Computed values

reaction Ru(cymene)(tmm)* → Ru(cyclo[C(CH(CH3)2)CHCHC(CH2)CHCH])(tmm)* + H* on Ru(0001) precovered with 7.5 NH per nm², 1.59 nm² cell, cymene: p-cymene, tmm: trimethylenemethane | RPBE//rev-vdW-DF2 (remark: the layer has a lower arrangement that the search missed; it binds differently on the clean surface) | energy of the transition state less that on the clean surface, both relative to the gas: 1.56 eV